{"formula": "N2O adsorbed on the α-cristobalite SiO2 (101) surface with 2.4 OSiMe3 nm⁻² and 2.4 OH nm⁻²", "case": "associative (non-dissociative) adsorption at 0.61 nm⁻²", "xc": "HSE06-D3//r²SCAN+rVV10", "remark": "not checked against measurements; one of several forms of this termination; at best metastable, as a reacted form is lower in r2SCAN+rVV10", "E_ad (negative values indicate attraction to the surface) [eV]": -0.33}